We ran GGA-PBEsol on NbZrN2 (P-6m2) and found that its lattice parameter a is 3.043 Å and its c is 5.512 Å.
We ran GGA-PBEsol on the (11-20) surface of PbSiGe2 (P3m1) (4.2 Å film) and found that its ionization energy is 4.86 eV.
We ran MACE-MPA-0+D3(BJ) (machine-learned potential) on a neutral O_i center in MoSi2-type OsAl2 (under -1.6% of biaxial strain in the (001) plane, 27-atom cell, Os-rich) and found that its defect formation enthalpy ΔHf is -0.44 eV.
We ran GGA-PBE on NbSi2 (P3_112) and found that its D(E) averaged from about 0.4 eV below to about 0.4 eV above EF is 0.328 states/eV per atom.
We ran rev-vdW-DF2 on a neutral V_Si center (next to 3 Nb, 9 Si and 2 Zr) in ZrNb2TaSi8 (C222) (36-atom cell) and found that its D(E) averaged from about 0.4 eV below to about 0.4 eV above EF is 0.323 states/eV per atom.
When an Ag_Cd center (site 2 of 2) in ordered Cd0.5Zn0.5O (P3m1) (1 in 8) is calculated with HSE06+D3(BJ), the calculated HOMO-LUMO energy gap ΔEHL is 0.000 eV, the net spin magnetic moment per cell is 1.013 μ_B and the largest local spin magnetic moment μ_spin is 0.290 μ_B.
When a sheet of MgCl2 (Pmma) (3 layers) is calculated with r²SCAN+D3(BJ), the EA is 2.66 eV.
We ran RPBE on the (10-10) surface of ordered Hf0.5Ti0.5N (P-3m1) (5.3 Å film) (remark: doubtful: it includes the strain energy of another functional's geometry) and found that its specific surface energy is 1.50 J/m².
We ran GGA-PBEsol on As substituting for Se in a sheet of SnSeTe (8.33% As) (remark: doubtful) and found that its work function is 4.93 eV.
When the (001) surface of rock-salt LiCl (7.7 Å film) is calculated with DFT-LDA, the ionization energy is 7.42 eV.
When the (11-20) surface of ordered CdSe0.5Te0.5 (P3m1) (6.7 Å film) is calculated with DFT-LDA, the ionization energy is 5.80 eV.
When the (10-10) surface of δ-AuSn (15.0 Å film) is calculated with PBEsol+D3(BJ), the work function is 4.27 eV.